F_O in amorphous In-Zn oxide (In:Zn = 1:2) (at an O site originally bonded to In at 2.11 Å, In at 2.13 Å, In at 2.26 Å, In at 2.32 Å) was studied in HISS (remark: a learned potential made the glass; not checked against measurements; one site in one model; the ion has left its site, so it's more like an interstitial near a neutral vacancy; includes a lasting rearrangement of the glass), where its transition level (−/+) below E_c equals -0.35 eV.
Within hybrid DFT (HSE06), N_O in low-density a-InGaZnO4 (5.53 g/cm³) (at an O site originally bonded to Ga at 1.87 Å, In at 2.11 Å, In at 2.24 Å, In at 2.42 Å) (remark: a learned potential made the glass; not checked against measurements, and a related check on crystals missed; a single hole may be bound too weakly; one site in one model) is found to have an acceptor level (−/0) below E_c of 1.06 eV and an acceptor level (−/0) above E_v of 1.35 eV.
Within DD-PBE0, V_O in amorphous In-Zn-O (In:Zn = 1:5 at. ratio) (mean over samples) (remark: a learned potential made the glass; not checked against measurements; some of its traps are shallow in r2SCAN, and may ionise in a larger cell) is found to have an E_C − ε(+2/0) with each charge state at its lowest-energy site of -0.02 eV.
interstitial O in amorphous In-Ga oxide (In:Ga = 2:1) (at a site where it rests at charge 0 as a peroxide ion, with O bonded to Ga at 2.02 Å, Ga at 2.02 Å, In at 2.30 Å, and O bonded to In at 2.20 Å, In at 2.21 Å) was studied in HISS (remark: a learned potential made the glass; not checked against measurements, and a related check on crystals missed; one site in one model), where its transition level (2−/0) below E_c equals 1.15 eV and its transition level (2−/0) above E_v equals 2.21 eV.
Within HSE06 (relaxed in HSE06), oxygen interstitial defect in a-In-Ga-O, In/Ga = 1/5 (at a site where it rests at charge 0 as a peroxide ion, with O bonded to Ga at 1.95 Å, Ga at 1.98 Å, and O bonded to Ga at 1.92 Å, In at 2.58 Å) (remark: a learned potential made the glass; not checked against measurements, and a related check on crystals missed; one site in one model) is found to have an acceptor level (−/0) below E_c of 1.40 eV, a double acceptor level (2−/−) below E_c of 1.79 eV, a transition level (2−/0) above E_v of 1.57 eV, an acceptor level (−/0) above E_v of 1.76 eV and a double acceptor level (2−/−) above E_v of 1.38 eV.
substitutional N at the O site in a-InGaZnO with In:Ga:Zn = 4:1:1 (at an O site originally bonded to Ga at 1.82 Å, In at 2.11 Å, In at 2.17 Å) was studied in DFT (r2SCAN) (remark: a learned potential made the glass; not checked against measurements, and a related check on crystals missed; the RPA puts such levels lower in energy; one site in one model), where its transition level (−/+) below E_c equals 0.43 eV.
Within hybrid DFT (HSE06), N on O's site in amorphous In-Ga-Zn oxide (In:Ga:Zn = 1:1:2) (at an O site originally bonded to Zn at 1.92 Å, Zn at 1.95 Å, In at 2.11 Å) (remark: a learned potential made the glass; not checked against measurements, and a related check on crystals missed; a single hole may be bound too weakly; one site in one model; includes a lasting rearrangement of the glass) is found to have a donor level (0/+) below E_c of 0.18 eV and a donor level (0/+) above E_v of 2.30 eV.
Within DD-PBE0, substitutional F at the O site in a-InGaZnO with In:Ga:Zn = 5:1:6 (at an O site originally bonded to In at 1.99 Å, In at 2.19 Å, In at 2.20 Å, In at 2.24 Å) (remark: a learned potential made the glass; not checked against measurements; one site in one model) is found to have a transition level (−/+) below E_c of -0.20 eV.
N on O's site in amorphous Ga-Zn oxide (Ga:Zn = 1:5) (at an O site originally bonded to Ga at 1.87 Å, Zn at 2.02 Å, Zn at 2.03 Å, Zn at 2.12 Å) was studied in hybrid DFT (HSE06) (remark: a learned potential made the glass; not checked against measurements, and a related check on crystals missed; a single hole may be bound too weakly; one site in one model), where its donor level (0/+) below E_c equals 1.32 eV, its acceptor level (−/0) below E_c equals 1.07 eV, its donor level (0/+) above E_v equals 1.20 eV and its acceptor level (−/0) above E_v equals 1.45 eV.
interstitial O in amorphous In-Ga-Zn oxide (In:Ga:Zn = 3:1:1) (at a site where it rests at charge 0 as a peroxide ion, with O bonded to Ga at 1.89 Å, In at 2.23 Å, and O bonded to Zn at 2.03 Å, In at 2.24 Å) was studied in DFT (r2SCAN) (remark: a learned potential made the glass; not checked against measurements, and a related check on crystals missed; the RPA puts such levels lower in energy; one site in one model), where its transition level (2−/0) below E_c equals 0.40 eV.
Within HSE06 (relaxed in HSE06), V_O defect in amorphous In-Ga-Zn oxide, In/Ga/Zn = 4/2/3 (mean over samples) (remark: a learned potential made the glass; not checked against measurements; the RPA puts such levels lower in energy) is found to have an E_C − ε(+2/0) with each charge state at its lowest-energy site of -0.24 eV.
substitutional F at the O site in a-InGaZnO with In:Ga:Zn = 2:3:1 (at an O site originally bonded to Ga at 1.86 Å, Zn at 2.05 Å, In at 2.10 Å, In at 2.30 Å) was studied in hybrid DFT (HSE06) (remark: a learned potential made the glass; not checked against measurements; one site in one model), where its transition level (−/+) below E_c equals -1.13 eV.
interstitial O in amorphous In-Ga-Zn oxide (In:Ga:Zn = 1:1:4) (at a site where it rests at charge 0 as a peroxide ion, with O bonded to Zn at 2.03 Å, Zn at 2.10 Å, Zn at 2.11 Å, and O bonded to Zn at 1.96 Å, In at 2.26 Å) was studied in DFT (r2SCAN) (remark: a learned potential made the glass; not checked against measurements, and a related check on crystals missed; the RPA puts such levels lower in energy; one site in one model), where its transition level (2−/0) below E_c equals 0.55 eV.
Within HSE06 (relaxed in HSE06), N_O in amorphous In-Ga oxide (In:Ga = 1:2) (at an O site originally bonded to Ga at 1.81 Å, Ga at 1.86 Å, In at 2.06 Å) (remark: a learned potential made the glass; not checked against measurements, and a related check on crystals missed; the RPA puts such levels lower in energy; one site in one model) is found to have a transition level (−/+) below E_c of 0.98 eV.
oxygen interstitial (O_i) in a-In-Ga-Zn-O with In:Ga:Zn = 3:2:1 (at a site where it rests at charge 0 as a peroxide ion, with O bonded to Ga at 1.97 Å, Ga at 2.02 Å, Zn at 2.15 Å, and O bonded to In at 2.18 Å, Zn at 2.24 Å) was studied in HSE06 (relaxed in HSE06) (remark: a learned potential made the glass; not checked against measurements, and a related check on crystals missed; one site in one model), where its acceptor level (−/0) below E_c equals 0.54 eV, its double acceptor level (2−/−) below E_c equals 0.92 eV, its transition level (2−/0) above E_v equals 1.76 eV, its acceptor level (−/0) above E_v equals 1.95 eV and its double acceptor level (2−/−) above E_v equals 1.57 eV.
interstitial H in amorphous In-Ga-Zn oxide (In:Ga:Zn = 5:1:3) (mean over samples) was studied in hybrid DFT (HSE06) (remark: a learned potential made the glass; not checked against measurements; the RPA puts such levels lower in energy; some of its traps are shallow in r2SCAN, and may ionise in a larger cell), where its E_C − ε(+1/-1) with each charge state at its lowest-energy site equals -0.94 eV.
an interstitial O2 molecule in amorphous In-Zn oxide (In:Zn = 1:3) (at a site beside a void where it rests at charge 0 as a triplet O2 molecule, with O bonded to no metal, and O bonded to no metal) was studied in HSE06 (relaxed in HSE06) (remark: a learned potential made the glass; not checked against measurements, and a related check on crystals missed; one site in one model), where its transition level (2−/0) below E_c equals 0.35 eV, its acceptor level (−/0) below E_c equals 0.30 eV and its double acceptor level (2−/−) below E_c equals 0.40 eV.
Within dielectric-dependent range-separated hybrid r2SCAN, As on B's site in free-standing monolayer h-BN (remark: the conduction band edge is a weakly bound state; such values missed their lab check) is found to have a donor level (0/+) below E_c of 6.97 eV.
substitutional F at the O site in a-InGaZnO with In:Ga:Zn = 1:2:1 (at an O site originally bonded to Ga at 1.88 Å, Ga at 1.93 Å, Ga at 1.98 Å) was studied in HISS (remark: a learned potential made the glass; not checked against measurements; one site in one model; includes a lasting rearrangement of the glass), where its transition level (−/+) below E_c equals -0.81 eV.
Within HISS, substitutional N at the O site in a-InGaZnO with In:Ga:Zn = 2:1:2 (at an O site originally bonded to Zn at 1.97 Å, In at 2.04 Å, In at 2.09 Å) (remark: a learned potential made the glass; not checked against measurements, and a related check on crystals missed; a single hole may be bound too weakly; one site in one model) is found to have a donor level (0/+) below E_c of 1.52 eV, an acceptor level (−/0) below E_c of 0.19 eV, a donor level (0/+) above E_v of 1.81 eV and an acceptor level (−/0) above E_v of 3.14 eV.
Within hybrid DFT (HSE06), substitutional N at the O site in a-InGaZnO with In:Ga:Zn = 3:1:2 (at an O site originally bonded to Ga at 1.85 Å, Zn at 2.02 Å, Zn at 2.05 Å, In at 2.11 Å) (remark: a learned potential made the glass; not checked against measurements, and a related check on crystals missed; the RPA puts such levels lower in energy; one site in one model; includes a lasting rearrangement of the glass) is found to have a transition level (−/+) below E_c of 0.43 eV.
Within HSE06 (relaxed in HSE06), one N atom replacing one O atom in a-In2O3 (at an O site originally bonded to In at 2.12 Å, In at 2.15 Å, In at 2.17 Å, In at 2.47 Å) (remark: a learned potential made the glass; not checked against measurements, and a related check on crystals missed; one site in one model) is found to have an acceptor level (−/0) below E_c of 0.47 eV and an acceptor level (−/0) above E_v of 1.63 eV.
Within DFT (r2SCAN), molecular O2 trapped interstitially in an amorphous In/Ga/Zn oxide, In:Ga:Zn = 1:3:2 (at a site beside a void where it rests at charge 0 as a triplet O2 molecule, with O bonded to no metal, and O bonded to no metal) (remark: a learned potential made the glass; not checked against measurements, and a related check on crystals missed; one site in one model) is found to have a transition level (2−/0) below E_c of 0.69 eV, an acceptor level (−/0) below E_c of 0.41 eV and a double acceptor level (2−/−) below E_c of 0.96 eV.
substitutional N at the O site in a-InGaZnO with In:Ga:Zn = 1:4:1 (at an O site originally bonded to Ga at 1.83 Å, Ga at 1.92 Å, Ga at 2.15 Å) was studied in DFT (r2SCAN) (remark: a learned potential made the glass; not checked against measurements, and a related check on crystals missed; the RPA puts such levels lower in energy; one site in one model; includes a lasting rearrangement of the glass), where its transition level (−/+) below E_c equals 0.93 eV.